First-principles data

crystal  symmetry  system  theory  remark  result
Co3 Hf2 Re1  P63/mmc  -  r2SCAN  -  average volume per atom 14.1 Å³ per atom
Mn4BC  P4/mbm  -  PET-OMat-S (machine-learned potential)  -  second-order elastic constant C11 117.9 GPa; second-order elastic constant C12 424.1 GPa; second-order elastic constant C13 156.5 GPa; second-order elastic constant C33 337.7 GPa; second-order elastic constant C44 45.97 GPa
Cu2 In1 O4  I41/a  -  r2SCAN  -  average volume per atom 10.3 Å³ per atom
Na2YScTe4  P2/m  -  vdW-DF-C09  doubtful  conduction-band effective mass 0.52 m_e
Zr2V2C3N  R-3m  on the lattice of Ti2V2C3N  PBEsol  -  bulk modulus K 473 GPa
Ag1 Br2 Cs1  P4/nmm  -  mTASK  -  conduction-band effective mass 0.34 m_e
Cu2 S3  R-3m  -  LDA  -  density of electronic states g(E) within roughly 0.2 eV on either side of the Fermi level 0.592 states/eV per atom
B2NAs  -  sheet  GFN1-xTB (tight binding)  -  calculated direct gap E_g,dir 1.302 eV